{"formula": "Cs1 K3 S5 Se1", "sg": "Cm", "xc": "PET-OMAD-S+D3(BJ) (machine-learned potential)", "vt (polycrystal) [km/s]": 2.023, "elastic-constant Debye temperature TD [K]": 226.2}
{"formula": "As1 Be2 Ca1 P1", "sg": "C2/m", "xc": "PET-OMat-S (machine-learned potential)", "vt (polycrystal) [km/s]": 3.926, "elastic-constant Debye temperature TD [K]": 503.6}
{"formula": "Al2GaAs3", "sg": "Cc", "xc": "GFN1-xTB (tight binding)", "vt (polycrystal) [km/s]": 2.576, "elastic-constant Debye temperature TD [K]": 303.9}
{"formula": "Cd2 Se1 Te3 Zn2", "sg": "Fmm2", "xc": "Stillinger-Weber (force field)", "vt (polycrystal) [km/s]": 2.014, "elastic-constant Debye temperature TD [K]": 217.2}
{"formula": "Al2 Ga2 Ge1 O8", "sg": "C2/m", "xc": "PBEsol", "vt (polycrystal) [km/s]": 4.316, "elastic-constant Debye temperature TD [K]": 656.5}
{"formula": "Cd3 Hg1 Se1 Te3", "sg": "Cm", "xc": "PET-OMat-S+D3(BJ) (machine-learned potential)", "vt (polycrystal) [km/s]": 1.400, "elastic-constant Debye temperature TD [K]": 146.0}
{"formula": "ordered GaSb0.75P0.25", "sg": "P-43m", "xc": "PBE", "vt (polycrystal) [km/s]": 2.501, "elastic-constant Debye temperature TD [K]": 273.5}
{"formula": "Al1 B8 Ga1 Lu2", "sg": "Amm2", "xc": "SevenNet-l3i5 (machine-learned potential)", "vt (polycrystal) [km/s]": 3.706, "elastic-constant Debye temperature TD [K]": 570.3}
{"formula": "Ba3SrPb4", "sg": "Cm", "xc": "PET-OMat-S (machine-learned potential)", "vt (polycrystal) [km/s]": 1.357, "elastic-constant Debye temperature TD [K]": 129.8}
{"formula": "In2Al3P3As2", "sg": "R3m", "xc": "PBEsol", "vt (polycrystal) [km/s]": 3.058, "elastic-constant Debye temperature TD [K]": 355.0}
{"formula": "TiGe2O6", "sg": "C2", "xc": "MACE-MPA-0 (machine-learned potential)", "vt (polycrystal) [km/s]": 2.462, "elastic-constant Debye temperature TD [K]": 318.4}
{"formula": "ordered Ga0.5Al0.5Sb", "sg": "Cm", "xc": "PET-OMAD-S (machine-learned potential)", "vt (polycrystal) [km/s]": 2.378, "elastic-constant Debye temperature TD [K]": 256.6}
{"formula": "Ba4 Pb3 S8 Sn1", "sg": "P1", "xc": "PET-OMat-S (machine-learned potential)", "vt (polycrystal) [km/s]": 1.692, "elastic-constant Debye temperature TD [K]": 177.1}
{"formula": "Ge1 Hf1 O8 Si1 Sn1", "sg": "Cmm2", "xc": "PBEsol", "vt (polycrystal) [km/s]": 4.161, "elastic-constant Debye temperature TD [K]": 631.6, "directional harmonic mean hole mass ⟨1/mh*⟩⁻¹ [m0]": 1.587}
{"formula": "Cd4TeSe3", "sg": "P-43m", "xc": "bond-order (force field)", "vt (polycrystal) [km/s]": 1.674, "elastic-constant Debye temperature TD [K]": 181.6}
{"formula": "Cd10 S1 Se1 Te8", "sg": "Pm", "xc": "PET-OMAD-S (machine-learned potential)", "vt (polycrystal) [km/s]": 1.577, "elastic-constant Debye temperature TD [K]": 165.3}